First-principles data

[DFT (r2SCAN)] H6RuYb2 [Fm-3m, No. 225], T = 300 K: frequency ω at which the normalized cumulative κL of 100 nm grains reaches 50% = 65 cm^-1, frequency ω at which the normalized cumulative κL of 100 nm grains reaches 90% = 109 cm^-1
[DFT (r2SCAN)] CuHf5Sb3 [P6_3/mcm, No. 193]: u_rms of Hf along c at 298 K = 0.069 Å, r.m.s. amplitude of thermal vibration of Hf transverse to the c-axis at T = 298 K = 0.071 Å, u_rms of Cu along c at 298 K = 0.098 Å, r.m.s. amplitude of thermal vibration of Cu transverse to the c-axis at T = 298 K = 0.078 Å, u_rms of Sb along c at 298 K = 0.074 Å, r.m.s. amplitude of thermal vibration of Sb transverse to the c-axis at T = 298 K = 0.069 Å
[DFT (r2SCAN)] cubic perovskite CsF3Yb: bandgap calculated with spin–orbit coupling (SOC) = 0.00 eV
[DFT (r2SCAN)] AlCo2Hf [Fm-3m, No. 225]: F_vib(50 K) = 39 meV/atom, F_vib(100 K) = 37 meV/atom, F_vib(200 K) = 24 meV/atom, F_vib(298 K) = 1 meV/atom, F_vib(600 K) = -113 meV/atom, F_vib(1000 K) = -322 meV/atom